Computed values

HSE06 run on rutile TiO2 (P4_2/mnm, No. 136), interstitial H, charge 0, spin 1/2, about C1 symmetry, nucleus: Ti with 6 O at 1.91 to 2.00 Å, 3.5 Å from the atom with the most spin (remark: hardly checked against measurements for such a metal; much of the isotropic part may be the PAW potential's error; the orbital term is left out, and may be large) finished: smallest-magnitude principal value of the ⁴⁷Ti hyperfine tensor = -2.76 MHz, ⁴⁷Ti principal hyperfine coupling constant (intermediate in magnitude) = -3.04 MHz, principal value of A(⁴⁷Ti) with the largest magnitude = -4.48 MHz, core correction A_1c to the isotropic ⁴⁷Ti HFCC = 1.36 MHz